Compound, System, Theory, Remark, Result
"a 6-atom Mn cluster on hydroxylated monoclinic HfO2(-111), with 2.3 terminal OH and 2.3 bridging OH per nm²", lowest heaped or upright form, r2SCAN+rVV10, -, "d_min(Mn-Mn) in the cluster 2.42 angstrom; d_min to surface O 2.01 angstrom; net atomic charge summed over the cluster, Bader method 0.96 e; m_s of the cluster (Hirshfeld, net) 0.3 Bohr magnetons; energy to detach the cluster from the support with its shape held frozen (positive if bound) 5.27 eV"
a 4-atom Mn cluster on monolayer MoTe2, lowest flat-lying form, r2SCAN+rVV10, -, "d_min(Mn-Mn) in the cluster 2.66 angstrom; d_min to surface Te 2.74 angstrom; net atomic charge summed over the cluster, Bader method 1.35 e; m_s of the cluster (Hirshfeld, net) 0.0 Bohr magnetons; energy to detach the cluster from the support with its shape held frozen (positive if bound) 2.94 eV"
a 3-atom Mn cluster on bare ZrN(100), lowest flat-lying form, r2SCAN+rVV10, its magnetic state differs between methods, "d_min(Mn-Mn) in the cluster 2.85 angstrom; d_min to surface N 2.06 angstrom; net atomic charge summed over the cluster, Bader method -0.08 e; m_s of the cluster (Hirshfeld, net) 14.0 Bohr magnetons; energy to detach the cluster from the support with its shape held frozen (positive if bound) 5.97 eV"